Calculations on a neutral Ru-site vacancy in IrRuO₄ (space group I4₁md) (24-atom cell, chemical potentials of the pure elements) with HSE (remark: doubtful: it includes the strain energy of another functional's geometry) yield a defect formation energy of 5.31 eV. Calculations on a neutral As-site vacancy (site 2 of 3) in Ga₄InAs₅ (space group I4̄m2) (30-atom cell, chemical potentials of the pure elements) with GGA-PBEsol yield a defect formation energy of 3.05 eV.